DFT results

compound; system; functional; remark; binding energy offset of the cobalt 2p3/2 photoemission peak from the substrate's own peak [eV]
bare Co(0001) slab; "surface Co atom (bonded to 9 Co, and to C of the adsorbate; 0.1 Å above the adsorbate-free surface's top heavy atom; one of 2 alike) beside the adsorbed product of the step OMe* → O* + CH3* (earlier: OMe is adsorbed alone), at a coverage of 1.19/nm²"; RPBE ΔSCF on r²SCAN+rVV10 geometries; "the product may have lower forms; about the mean of a spin-split line"; -0.09